Computed values

[r2SCAN] AlNaTe2 in C2: net magnetization = 0.0 Bohr magnetons per atom
[r²SCAN+U] AcCoO3 in Pm-3m: net magnetization = 0.4 Bohr magnetons per atom
[r²SCAN+rVV10] AgBi2GaO5 in Pc: net magnetization = 0.0 Bohr magnetons per atom
[r2SCAN] Al2Cr2NbV in P-3m1 (remark: the magnetic order is undecided): net magnetization = 0.2 Bohr magnetons per atom
[r2SCAN] Ga2S6V3 in P-3m1: net magnetization = 0.0 Bohr magnetons per atom
[r²SCAN+rVV10] Ga4Bi3Sb in P-43m: net magnetization = 0.0 Bohr magnetons per atom
[r²SCAN+rVV10] CuK2O4Ti in P-4n2 (remark: the magnetic order is undecided): net magnetization = 0.1 Bohr magnetons per atom
[r²SCANh] KNi2O6Sr2 in P-1 (remark: the magnetic order is undecided): net magnetization = 0.1 Bohr magnetons per atom
[r2SCAN] CrS4Sc2 in I41/amd (remark: the magnetic order is undecided): net magnetization = 0.0 Bohr magnetons per atom
[r²SCAN+rVV10] discandium trisulfide (Sc2S3) in Fddd: net magnetization = 0.0 Bohr magnetons per atom
[PBEsol] Fe4Ge3La2Sn in Amm2: net magnetization = 0.0 Bohr magnetons per atom
[r²SCAN+U] Ti3SiO8 in P-421m: net magnetization = 0.0 Bohr magnetons per atom
[r2SCAN] Co9Al in P4/m: net magnetization = 1.7 Bohr magnetons per atom
[r2SCAN] Au2CrS4Sc in C2/c: net magnetization = 0.0 Bohr magnetons per atom
[r²SCAN+U+rVV10] Fe3O12Si4 in P-1: net magnetization = 0.0 Bohr magnetons per atom
[r2SCAN] Cr4TaTi in F-43m: net magnetization = 0.0 Bohr magnetons per atom
[r2SCAN] Mn4NTi4 in R-3m: net magnetization = 0.1 Bohr magnetons per atom
[r2SCAN] Al4C3Mo in P3m1: net magnetization = 0.0 Bohr magnetons per atom
[r²SCAN+rVV10] Cu2RuTe3 in C2/m: net magnetization = 0.0 Bohr magnetons per atom
[r²SCAN+rVV10] Se5Ti2 in Cmcm: net magnetization = 0.0 Bohr magnetons per atom
[r²SCAN+rVV10] NRb in C2/m: net magnetization = 0.0 Bohr magnetons per atom
[r2SCAN] C4Co4Cu in R3m (remark: the magnetic order is undecided): net magnetization = 0.8 Bohr magnetons per atom
[r2SCAN] Cd3LiLu2Mn2S13Tl3Zn3 in P3m1: net magnetization = 0.0 Bohr magnetons per atom
[r²SCAN+rVV10] 2H-NbS2 in P63/mmc: net magnetization = 0.0 Bohr magnetons per atom
[r²SCAN+rVV10] TiSnO4 in P21/c: net magnetization = 0.0 Bohr magnetons per atom
[r²SCAN+rVV10] GeSi2Se6 in I-42d: net magnetization = 0.0 Bohr magnetons per atom
[r²SCAN+rVV10] MgSc2Te4 in R-3m: net magnetization = 0.0 Bohr magnetons per atom
[r²SCAN+rVV10] As3F in P-3: net magnetization = 0.0 Bohr magnetons per atom
[r2SCAN] C2TiU2 in C2/m (remark: the magnetic order is undecided): net magnetization = 0.0 Bohr magnetons per atom
[r²SCAN+U+rVV10] O7V2W in P21/c (remark: the magnetic order is undecided): net magnetization = 0.0 Bohr magnetons per atom
[r²SCAN+rVV10] La2Zn3P4 in P63/mmc: net magnetization = 0.0 Bohr magnetons per atom
[r2SCAN] Ba3RhSe5 in P21: net magnetization = 0.0 Bohr magnetons per atom